DFT results

P-4m2 AlInAs2(112) [zincblende (110)]/P-4m2 InGaAs2(112) [zincblende (110)] junction, coincidence cell 2 by r²SCAN+rVV10 with dielectric-dependent hybrid r²SCAN band edges (remark: not checked against measurements) → valence-band edge of AlInAs2 above that of InGaAs2 -0.32 eV, conduction-band edge of AlInAs2 above that of InGaAs2 0.69 eV